Q: What does HSE06 (relaxed in HSE06) + transition-state theory with r2SCAN prefactors give for interstitial H in amorphous In-Zn oxide (In:Zn = 1:5) (mean over sites) (remark: a learned potential made the glass; not checked against measurements; in r2SCAN it would probably ionise first at some sites; a larger cell would probably lower r2SCAN's barrier at some sites)?
A: The log₁₀ Γ (Γ in s⁻¹), minimum-barrier H hop between metal sites, charge -1, T = 100 °C is 0.2, the log₁₀ Γ (Γ in s⁻¹), minimum-barrier H hop between metal sites, charge -1, T = 250 °C is 3.9 and the log₁₀ Γ (Γ in s⁻¹), minimum-barrier H hop between metal sites, charge -1, T = 400 °C is 6.0.

Task: estimate the DD-PBE0 + transition-state theory with r2SCAN prefactors result for an interstitial H2 molecule in amorphous Ga-Zn oxide (Ga:Zn = 1:1) (mean over sites beside voids) (remark: a learned potential made the glass; not checked against measurements).
Answer: common logarithm of the H₂ jump rate over the lowest barrier, per second, 100 °C, charge state 0 1.6, common logarithm of the H₂ jump rate over the lowest barrier, per second, 250 °C, charge state 0 4.6 and common logarithm of the H₂ jump rate over the lowest barrier, per second, 400 °C, charge state 0 6.3

Q: What does DD-PBE0 + transition-state theory with r2SCAN prefactors give for interstitial H₂ in low-density a-InGaZnO₄ (5.53 g/cm³) (averaged over sites bordering voids) (remark: a learned potential made the glass; not checked against measurements)?
A: The log10 of the lowest-barrier reaction rate (per second) from H₂ to metal-bound H and hydroxyl at 100 °C in charge state 0 is 2.7, the log10 of the lowest-barrier reaction rate (per second) from H₂ to metal-bound H and hydroxyl at 250 °C in charge state 0 is 5.2 and the log10 of the lowest-barrier reaction rate (per second) from H₂ to metal-bound H and hydroxyl at 400 °C in charge state 0 is 6.5.

Q: What does HSE06 + transition-state theory with r2SCAN prefactors give for O-vacancy defect in a-In-Ga-Zn-O of metal composition In:Ga:Zn = 5:1:3 (atomic) (averaged over sites) (remark: a learned potential made the glass; not checked against measurements)?
A: The base-10 logarithm of the transition-state-theory rate (per second) for the lowest-barrier vacancy hop, q = +2, 100 °C is 3.6, the base-10 logarithm of the transition-state-theory rate (per second) for the lowest-barrier vacancy hop, q = +2, 250 °C is 6.2 and the base-10 logarithm of the transition-state-theory rate (per second) for the lowest-barrier vacancy hop, q = +2, 400 °C is 7.7.

Q: What does HSE06 (relaxed in HSE06) + transition-state theory with r2SCAN prefactors give for an H-occupied O vacancy in amorphous Ga-Zn oxide with Ga:Zn = 1:2 (averaged over sites) (remark: a learned potential made the glass; not checked against measurements)?
A: The log10 rate constant (s⁻¹) at 100 °C for transfer of H from metal to oxygen forming OH, lowest-barrier path, charge state +1 is -3.3, the log10 rate constant (s⁻¹) at 250 °C for transfer of H from metal to oxygen forming OH, lowest-barrier path, charge state +1 is 1.3 and the log10 rate constant (s⁻¹) at 400 °C for transfer of H from metal to oxygen forming OH, lowest-barrier path, charge state +1 is 4.0.

Q: What does HSE06 + transition-state theory with r2SCAN prefactors give for hydrogen interstitial (H_i) in amorphous In-Zn oxide with In:Zn = 1:2 (averaged over sites) (remark: a learned potential made the glass; not checked against measurements)?
A: The log10 of the proton hop rate (s⁻¹) to another O, lowest-barrier hop, charge state +1, 100 °C is 3.6, the log10 of the proton hop rate (s⁻¹) to another O, lowest-barrier hop, charge state +1, 250 °C is 6.4 and the log10 of the proton hop rate (s⁻¹) to another O, lowest-barrier hop, charge state +1, 400 °C is 7.9.

Q: What does HSE06 (relaxed in HSE06) + transition-state theory with r2SCAN prefactors give for an H-occupied O vacancy in amorphous Ga-Zn oxide with Ga:Zn = 2:1 (averaged over sites) (remark: a learned potential made the glass; not checked against measurements)?
A: The log10 rate constant (s⁻¹) at 100 °C for transfer of H from metal to oxygen forming OH, lowest-barrier path, charge state +1 is -3.9, the log10 rate constant (s⁻¹) at 250 °C for transfer of H from metal to oxygen forming OH, lowest-barrier path, charge state +1 is 0.9 and the log10 rate constant (s⁻¹) at 400 °C for transfer of H from metal to oxygen forming OH, lowest-barrier path, charge state +1 is 3.6.

Q: What does r2SCAN + transition-state theory give for an O vacancy holding one H in amorphous In-Ga-Zn oxide (In:Ga:Zn = 2:3:1) (mean over sites) (remark: a learned potential made the glass; not checked against measurements; in r2SCAN it would probably ionise first at some sites)?
A: The log10 rate constant (s⁻¹) at 100 °C for transfer of H from metal to oxygen forming OH, lowest-barrier path, charge state +1 is -2.4, the log10 rate constant (s⁻¹) at 250 °C for transfer of H from metal to oxygen forming OH, lowest-barrier path, charge state +1 is 1.9 and the log10 rate constant (s⁻¹) at 400 °C for transfer of H from metal to oxygen forming OH, lowest-barrier path, charge state +1 is 4.5.

Task: estimate the HISS + transition-state theory with r2SCAN prefactors result for single hydrogen atom at an oxygen vacancy site in amorphous In-Ga-Zn oxide, cation ratio In:Ga:Zn = 2:1:3 (averaged over sites) (remark: a learned potential made the glass; not checked against measurements; in r2SCAN it would probably ionise first at some sites).
Answer: log₁₀ Γ (Γ in s⁻¹), minimum-barrier H hop between metal sites, charge +1, T = 100 °C -12.2, log₁₀ Γ (Γ in s⁻¹), minimum-barrier H hop between metal sites, charge +1, T = 250 °C -4.9 and log₁₀ Γ (Γ in s⁻¹), minimum-barrier H hop between metal sites, charge +1, T = 400 °C -0.9

Task: estimate the HSE06 + transition-state theory with r2SCAN prefactors result for a H₂ molecule at an interstitial site in amorphous InGaZnO with an In:Ga:Zn ratio of 4:2:3 (averaged over sites bordering voids) (remark: a learned potential made the glass; not checked against measurements).
Answer: common logarithm of the H₂ jump rate over the lowest barrier, per second, 100 °C, charge state 0 -7.7, common logarithm of the H₂ jump rate over the lowest barrier, per second, 250 °C, charge state 0 -1.9 and common logarithm of the H₂ jump rate over the lowest barrier, per second, 400 °C, charge state 0 1.3

Task: estimate the HSE06 + transition-state theory with r2SCAN prefactors result for interstitial H in amorphous Ga-Zn oxide (Ga:Zn = 1:5) (mean over sites) (remark: a learned potential made the glass; not checked against measurements).
Answer: log₁₀ Γ (Γ in s⁻¹), minimum-barrier H hop between metal sites, charge -1, T = 100 °C 2.2, log₁₀ Γ (Γ in s⁻¹), minimum-barrier H hop between metal sites, charge -1, T = 250 °C 5.4 and log₁₀ Γ (Γ in s⁻¹), minimum-barrier H hop between metal sites, charge -1, T = 400 °C 7.1

Task: estimate the r2SCAN + transition-state theory result for hydrogen interstitial (H_i) in amorphous In-Ga oxide with In:Ga = 3:1 (averaged over sites) (remark: a learned potential made the glass; not checked against measurements).
Answer: log10 of the proton hop rate (s⁻¹) to another O, lowest-barrier hop, charge state +1, 100 °C 7.2, log10 of the proton hop rate (s⁻¹) to another O, lowest-barrier hop, charge state +1, 250 °C 8.6 and log10 of the proton hop rate (s⁻¹) to another O, lowest-barrier hop, charge state +1, 400 °C 9.6

Q: What does HSE06 + transition-state theory with r2SCAN prefactors give for an O vacancy holding two H in amorphous In-Ga-Zn oxide (In:Ga:Zn = 1:4:1) (mean over sites) (remark: a learned potential made the glass; not checked against measurements)?
A: The log10 of the lowest-barrier hop rate per second, two H on metals → one H on metal + hydroxyl, charge 0, 100 °C is -0.5, the log10 of the lowest-barrier hop rate per second, two H on metals → one H on metal + hydroxyl, charge 0, 250 °C is 3.4 and the log10 of the lowest-barrier hop rate per second, two H on metals → one H on metal + hydroxyl, charge 0, 400 °C is 5.6.

Q: What does HISS + transition-state theory with r2SCAN prefactors give for interstitial H in amorphous In-Ga-Zn oxide (In:Ga:Zn = 1:3:6) (mean over sites) (remark: a learned potential made the glass; not checked against measurements)?
A: The log10 of the proton hop rate (s⁻¹) to another O, lowest-barrier hop, charge state +1, 100 °C is 3.4, the log10 of the proton hop rate (s⁻¹) to another O, lowest-barrier hop, charge state +1, 250 °C is 6.2 and the log10 of the proton hop rate (s⁻¹) to another O, lowest-barrier hop, charge state +1, 400 °C is 7.8.

Task: estimate the r2SCAN + transition-state theory result for a H₂ molecule at an interstitial site in amorphous InGaZnO with an In:Ga:Zn ratio of 2:2:1 (averaged over sites bordering voids) (remark: a learned potential made the glass; not checked against measurements).
Answer: log10 of the lowest-barrier reaction rate (per second) from H₂ to metal-bound H and hydroxyl at 100 °C in charge state 0 3.8, log10 of the lowest-barrier reaction rate (per second) from H₂ to metal-bound H and hydroxyl at 250 °C in charge state 0 6.2 and log10 of the lowest-barrier reaction rate (per second) from H₂ to metal-bound H and hydroxyl at 400 °C in charge state 0 7.5

Task: estimate the HISS + transition-state theory with r2SCAN prefactors result for an O vacancy holding one H in amorphous Ga2O3 (mean over sites) (remark: a learned potential made the glass; not checked against measurements).
Answer: log10 rate constant (s⁻¹) at 100 °C for transfer of H from metal to oxygen forming OH, lowest-barrier path, charge state +1 -6.5, log10 rate constant (s⁻¹) at 250 °C for transfer of H from metal to oxygen forming OH, lowest-barrier path, charge state +1 -0.9 and log10 rate constant (s⁻¹) at 400 °C for transfer of H from metal to oxygen forming OH, lowest-barrier path, charge state +1 2.2